DFT results

compound  symmetry  case  functional  remark  result
4H-SiC  P63mc  Al on Si's site, 4H polytype, hexagonal (h) Si site, charge -1, no free-carrier scattering, averaged over directions  HSE06 (partly with r2SCAN force constants) + T-matrix and Boltzmann transport  the same calculation in r2SCAN missed its lab check on dopants that give free carriers; the defect's scattering is probably a little low  κL at room temperature with 1 × 10¹⁷ defects/cm³ 471 W/m·K; κL at room temperature with 1 × 10¹⁸ defects/cm³ 471 W/m·K; 300 K lattice thermal conductivity at a defect density of 1E19 cm-3 465 W/m·K; lattice thermal conductivity at room temperature for a defect concentration of 1 × 10²⁰ cm⁻³ 420 W/m·K; κph (T = 300 K, n_def = 1 × 10²¹ cm⁻³) 287 W/m·K
wurtzite aluminum nitride  -  Mn-on-Al substitution, isotropic average, -1 charge state, 5 unpaired spins, electron-phonon scattering not included  PBEsol (partly with r2SCAN force constants) + T-matrix and Boltzmann transport  the same calculation in r2SCAN missed its lab check on dopants that give free carriers; the defect's scattering is probably a little low; leaves out scattering by the defect's spin or reorientation  κL at room temperature with 1 × 10¹⁷ defects/cm³ 312 W/m·K; κL at room temperature with 1 × 10¹⁸ defects/cm³ 306 W/m·K; 300 K lattice thermal conductivity at a defect density of 1E19 cm-3 265 W/m·K; lattice thermal conductivity at room temperature for a defect concentration of 1 × 10²⁰ cm⁻³ 155 W/m·K; κph (T = 300 K, n_def = 1 × 10²¹ cm⁻³) 59.7 W/m·K
carbon  No. 227  substitutional Sn, 1 × 10²⁰ neutral defects per cubic centimeter  PBEsol (partly with r2SCAN force constants) + T-matrix and Boltzmann transport  the same calculation in r2SCAN missed its lab check; from a small supercell, whose images affect the defect strongly  LTC at room temperature with a 20 nm boundary MFP 63.2 W/m·K; LTC at room temperature with a 100 nm boundary MFP 166 W/m·K; LTC at room temperature with a 1000 nm boundary MFP 296 W/m·K
ZnInGaO4  R3m  Ta on In's site, ordered model, charge +2, no free-carrier scattering, 1e20 defects/cm³, averaged over directions  PBEsol (partly with r2SCAN force constants) + T-matrix and Boltzmann transport  the same calculation in r2SCAN missed its lab check on dopants that give free carriers; the defect's scattering is probably a little low; the real, disordered material conducts heat much less well  LTC at room temperature with a 20 nm boundary MFP 4.67 W/m·K; LTC at room temperature with a 100 nm boundary MFP 7.76 W/m·K; LTC at room temperature with a 1000 nm boundary MFP 13.0 W/m·K
ZB gallium arsenide  -  Sn-on-As substitution, charge state -1, free-carrier scattering neglected, defect concentration 1 × 10²⁰ cm⁻³  HSE06 (partly with r2SCAN force constants) + T-matrix and Boltzmann transport  the same calculation in r2SCAN missed its lab check on dopants that give free carriers; the defect's scattering is probably a little low  LTC at room temperature with a 20 nm boundary MFP 6.25 W/m·K; LTC at room temperature with a 100 nm boundary MFP 12.9 W/m·K; LTC at room temperature with a 1000 nm boundary MFP 23.6 W/m·K
rock-salt magnesium oxide  -  As-on-Mg substitution, charge state +3, free-carrier scattering neglected, defect concentration 1 × 10²⁰ cm⁻³  PBEsol (partly with r2SCAN force constants) + T-matrix and Boltzmann transport  the same calculation in r2SCAN missed its lab check on dopants that give free carriers; the defect's scattering is probably a little low  LTC at room temperature with a 20 nm boundary MFP 15.7 W/m·K; LTC at room temperature with a 100 nm boundary MFP 23.8 W/m·K; LTC at room temperature with a 1000 nm boundary MFP 31.5 W/m·K
monoclinic gallium oxide  -  As-on-Ga substitution, octahedral Ga position, charge q = 0, isotropic average  r2SCAN + T-matrix and Boltzmann transport  this method missed its lab check  κL at room temperature with 1 × 10¹⁷ defects/cm³ 18.7 W/m·K; κL at room temperature with 1 × 10¹⁸ defects/cm³ 18.7 W/m·K; 300 K lattice thermal conductivity at a defect density of 1E19 cm-3 18.5 W/m·K; lattice thermal conductivity at room temperature for a defect concentration of 1 × 10²⁰ cm⁻³ 16.6 W/m·K; κph (T = 300 K, n_def = 1 × 10²¹ cm⁻³) 10.9 W/m·K
zinc-blende indium phosphide  -  Si in an interstitial position, charge state +2, free-carrier scattering neglected, defect concentration 1 × 10²⁰ cm⁻³  HSE06 (partly with r2SCAN force constants) + T-matrix and Boltzmann transport  the same calculation in r2SCAN missed its lab check on dopants that give free carriers; the defect's scattering is probably a little low  lattice thermal conductivity at room temperature with defect scattering from force-constant changes only (defect mass neglected) 29.7 W/m·K
diamond-cubic germanium  No. 227  substitutional Cd, charge state -2, free-carrier scattering neglected, defect concentration 1 × 10²⁰ cm⁻³  r2SCAN + T-matrix and Boltzmann transport  this method missed its lab check on dopants that give free carriers  LTC at room temperature with a 20 nm boundary MFP 6.55 W/m·K; LTC at room temperature with a 100 nm boundary MFP 12.3 W/m·K; LTC at room temperature with a 1000 nm boundary MFP 20.3 W/m·K